Simulation summary

PBEsol run on SrPb2Br5Cl (Cm) finished: lowest optical phonon at the zone centre (negative if imaginary) = 15.95 cm⁻¹, mean electronic relative permittivity = 4.297, long-wavelength refractive index (mean over directions) = 2.073
PBEsol run on ordered Cd0.2Hg0.6Zn0.2Te (Imm2), at p = 2 GPa finished: lowest optical phonon at the zone centre (negative if imaginary) = 14.08 cm⁻¹
MACE-MPA-0 (machine-learned potential) run on Sr2TiAlO6 (Fm-3m) finished: lowest optical phonon at the zone centre (negative if imaginary) = 125.3 cm⁻¹
CAM-B3LYP+SOC run on HfThBr8 (I-4m2), on the lattice of HfThCl8 finished: lowest optical phonon at the zone centre (negative if imaginary) = -47.82 cm⁻¹
PBEsol run on CsK3AuCl3 (Pm-3m) finished: lowest optical phonon at the zone centre (negative if imaginary) = 24.44 cm⁻¹, mean electronic relative permittivity = 2.739, long-wavelength refractive index (mean over directions) = 1.655, birefringence (extraordinary less ordinary index) = 0.000
HISS run on AgSn2 (Fm-3m), same cell size and shape as CuSn2 finished: lowest optical phonon at the zone centre (negative if imaginary) = 126.1 cm⁻¹
MACE-MPA-0 (machine-learned potential) run on Hf2Ru6C (Fm-3m) finished: lowest optical phonon at the zone centre (negative if imaginary) = 66.95 cm⁻¹
r²SCAN run on ScTeSe (Cm) finished: lowest optical phonon at the zone centre (negative if imaginary) = 44.25 cm⁻¹